Computed values

A surface Si atom (bonded to 2 Si, and to 2 O of the adsorbate; 1.1 Å below the adsorbate-free surface's top heavy atom) beside intact adsorbed RuO4 on Si(100)-(2×1) with the dangling bond of every dimer atom saturated by one Cl (adsorbed at a surface density of 0.85 × 10¹⁴ per cm²) was studied in r2SCAN+rVV10 (remark: at best metastable, as a reacted form is lower; a bond of the surface opens), where its d_min(Si–Si) equals 2.38 Å, its upper end of the Si–Si bond-length range equals 2.44 Å, its smallest r(Si–O) to the adsorbed species equals 1.69 Å and its longest Si–O(ads) bond length equals 1.70 Å.